First-principles data

[hybrid DFT (HSE06)] Ba3As2P4O16 (C2/c): calculated bandgap energy = 6.17 eV
[hybrid DFT (HSE06)] Pd₃Pt₅ (P4/mmm): calculated bandgap energy = 0.00 eV
[DFT (r2SCAN)] Rh₃Ga₂S₂ (R3̄m): calculated bandgap energy = 0.00 eV
[hybrid DFT (HSE06)] Ra₃NpO₆ (C2/m): calculated bandgap energy = 4.00 eV
[DFT (r2SCAN)] Ti3SnCN (P-3m1): calculated bandgap energy = 0.00 eV
[hybrid DFT (HSE06)] KNa₂PbF₈ (P2/m): calculated bandgap energy = 4.43 eV
[hybrid DFT (HSE06)] CsInVCl₆ (P312): calculated bandgap energy = 2.95 eV
[r2SCAN+rVV10] NaCeCuTe3 (Cmcm): calculated bandgap energy = 0.55 eV